DFT results

| Crystal | Symmetry | Functional | Result |
|---|---|---|---|
| tetragonal ZnSr2O2ClBr | I4mm, No. 107 | HSE06 hybrid DFT | calculated energy band gap 3.12 eV |
| SrPt2As2 | I4/mmm | r2SCAN meta-GGA | average volume per atom 20.7 A^3/atom |
| tetragonal intermetallic CaAlNbIr2 | I-4m2, No. 119 | revTPSS | E_f -0.49 eV per atom |
| orthorhombic PbSnSeTe | Pmm2, No. 25 | r2SCAN meta-GGA | average volume per atom 32.2 A^3/atom |